Q: What does LAK on r2SCAN geometries give for an O vacancy holding one H (charge 0; as H on metal; the missing O was bonded to 2 In, 1 Ga and 1 Zn; nearest metals Ga at 1.8 Å, Zn at 1.8 Å, In at 2.3 Å, In at 3.5 Å and In at 3.6 Å) in a-InGaZnO4 obtained at a quenching rate of 270 K ps⁻¹ (remark: not checked against measurements; a learned potential made the glass; this form is never the stable one in HSE06)?
A: The RMS field spread σB of the whole In, Ga and H EPR hyperfine pattern about its center of gravity is 491.0 mT, the rms width of the whole ESR spectrum from In, Ga and H hyperfine coupling with the dominant nucleus omitted is 23.5 mT and the fractional spin participation ratio in a supercell of approximately 170 atoms is 0.035.